{"formula": "P63/mmc Mg(10-11) on P-62m Pt2Ge(10-11), fit 2", "xc": "r2SCAN+rVV10", "work of separation [J/m2]": 3.21, "shortest interatomic distance across the interface [Å]": 2.54, "contact potential difference Φ(Mg) − Φ(Pt2Ge) [eV]": -1.26}
{"formula": "Cu2ZnSiS4(010) (Pmn21)/KCl(100) (Fm-3m), fit 2", "xc": "r2SCAN+rVV10", "work of separation [J/m2]": 0.254, "shortest interatomic distance across the interface [Å]": 2.41, "interface dipole [eV]": 0.943}
{"formula": "YB4(100) (P4/mbm)/RuGa2(001) (Fddd)", "xc": "r2SCAN+rVV10", "remark": "this method failed a lab check: work of separation", "work of separation [J/m2]": 2.53}
{"formula": "Fm-3m Au(110) on Cmc21 K2S3(100), fit 2", "xc": "r2SCAN+rVV10", "remark": "this method failed a lab check: work of separation", "work of separation [J/m2]": 0.888}
{"formula": "P63/mmc C(0001) on P4/mcc TaTe4(100)", "xc": "r2SCAN+rVV10", "work of separation [J/m2]": 0.271, "shortest interatomic distance across the interface [Å]": 3.54, "contact potential difference Φ(C) − Φ(TaTe4) [eV]": -0.488}
{"formula": "Cs2TeBr6(100) (Fm-3m)/GaAs(100) (F-43m), fit 3", "xc": "r2SCAN+rVV10", "work of separation [J/m2]": 0.250, "shortest interatomic distance across the interface [Å]": 2.64, "interface dipole [eV]": -1.40}
{"formula": "Fdd2 Au2O3(010) on I-42d CuGaS2(110)", "xc": "r2SCAN+rVV10", "work of separation [J/m2]": 2.38, "shortest interatomic distance across the interface [Å]": 1.89, "interface dipole [eV]": 0.494}
{"formula": "Nb3B2(110) (P4/mbm)/Y2SiO5(20-1) (C2/c)", "xc": "r2SCAN+rVV10", "remark": "this method failed a lab check: work of separation", "work of separation [J/m2]": 1.78}